First-principles data

1. Ag3Ir (space group No. 221): PBEsol (remark: doubtful: it includes the strain energy of another functional's geometry) formation energy 0.45 eV atom⁻¹
2. Al5InGa2P6As2 (space group No. 1): r2SCAN+rVV10 (remark: doubtful: it includes the strain energy of another functional's geometry) formation energy -0.59 eV atom⁻¹
3. H4CdZnO4 (space group No. 10), 2D sheet, 1 monolayer: r2SCAN+D3(BJ) formation energy -1.15 eV atom⁻¹
4. Li4Ag2PbBi (space group No. 160): PBE+D3 (remark: doubtful: it includes the strain energy of another functional's geometry) formation energy -0.32 eV atom⁻¹
5. Ta2BP (space group No. 166): revPBE (remark: doubtful: it includes the strain energy of another functional's geometry) formation energy -0.66 eV atom⁻¹
6. Zr6CN5 (space group No. 65): MACE-MPA-0 (machine-learned potential) formation energy -1.64 eV atom⁻¹
7. zincblende gallium monoarsenide (space group No. 216): PBE+D3(BJ) (remark: doubtful: it includes the strain energy of another functional's geometry) formation energy -0.30 eV atom⁻¹ [measured: formation enthalpy -0.368 eV/atom (298 K)]
8. rocksalt potassium fluoride: PBE formation energy -2.71 eV atom⁻¹ [measured: formation enthalpy -567.3 kJ/mol (298 K)]
9. WCr2Si6 (space group No. 21): PBE (remark: doubtful: it includes the strain energy of another functional's geometry) formation energy -0.31 eV atom⁻¹
10. chalcopyrite cadmium tin diarsenide: LDA formation energy -0.07 eV atom⁻¹ [measured: formation enthalpy -60.7 kJ/mol]
11. InGaNAs (space group No. 160): r²SCAN formation energy -0.21 eV atom⁻¹
12. Ti2N2O (space group No. 36): revPBE (remark: doubtful: it includes the strain energy of another functional's geometry) formation energy -1.75 eV atom⁻¹
13. NbWS2Se2 (space group No. 187): LDA (remark: doubtful: it includes the strain energy of another functional's geometry) formation energy -0.90 eV atom⁻¹
14. Rb2KScH6 (space group No. 225): revTPSS (remark: doubtful: it includes the strain energy of another functional's geometry) formation energy -0.36 eV atom⁻¹
15. Zr2NbN3 (space group No. 71): PBEsol (remark: doubtful: it includes the strain energy of another functional's geometry) formation energy -1.75 eV atom⁻¹
16. orthorhombic LaScO3 (space group Pnma): PBE formation energy -3.54 eV atom⁻¹
17. BaCaMg2Zn2 (space group No. 38): SCAN (remark: doubtful: it includes the strain energy of another functional's geometry) formation energy -0.13 eV atom⁻¹
18. TaNb3As2Sb2 (space group No. 25): r²SCAN formation energy -0.42 eV atom⁻¹
19. HfZrW2N4O4 (space group No. 1): LAK (remark: doubtful: it includes the strain energy of another functional's geometry) formation energy -1.94 eV atom⁻¹
20. Mg2GeSiN4 (space group Pc): MACE-MPA-0 (machine-learned potential) formation energy -0.94 eV atom⁻¹
21. V2NbTa2C5 (space group Immm): SevenNet-l3i5 (machine-learned potential) formation energy -0.48 eV atom⁻¹
22. Lu2Fe3NiB4C2 (space group No. 21): LDA formation energy -0.45 eV atom⁻¹
23. ScAlGaN3 (space group C2/c): PET-OMAD-S (machine-learned potential) formation energy -1.15 eV atom⁻¹
24. NiVTe4 (space group P21/m): PET-OMat-S (machine-learned potential) formation energy -0.26 eV atom⁻¹